Q: What does TASK give for interstitial O near the interface of amorphous Al2O3 on bixbyite In2O3(001) (2.7 Å into the amorphous Al2O3 from interface 2, bonded to 1 Al + 1 In + 1 O at charge +2, bonded to 2 Al + 2 In at charge -2) (remark: one site in one model; one charge is only metastable; the glass itself may hold the carrier; its depth differs with its charge; the same calculation in HSE06 missed its lab check)?
A: The +1/0 ionization level above the VBM of bixbyite In₂O₃ is 0.34 eV.